First-principles data

| compound | case | functional | remark | change in adsorption energy from the clean surface (positive if weaker) [eV] |
|---|---|---|---|---|
| NH3 adsorbed on Mo(110) precovered with 2.3 (Cp) per nm² | 1.75 nm² cell | r²SCAN+rVV10//rev-vdW-DF2 | the same calculation in rev-vdW-DF2 missed its lab check on clean surfaces; the clean surface's cell may differ in width | 0.32 |
| Ru(Me-amd)2(CO)2 adsorbed on Ru(10-15) precovered with 5.9 CO per nm² | 1.69 nm² cell, Me-amd: N,N'-dimethylacetamidinate | RPBE//rev-vdW-DF2 | the same calculation in rev-vdW-DF2 missed its lab check on clean surfaces; an adsorbed state may be short-lived | 2.54 |
| Rh(C2H4)2Cp adsorbed on Rh(111) precovered with 5.7 NH per nm² | A = 1.57 nm² | rev-vdW-DF2 | this method missed its lab check on clean surfaces; it binds differently on the clean surface | 0.54 |
| IrF6 on Zn-precovered Ir(111) (15.5 Zn/nm²) | A = 1.03 nm² | rev-vdW-DF2 | this method missed its lab check on clean surfaces; it binds differently on the clean surface | -1.27 |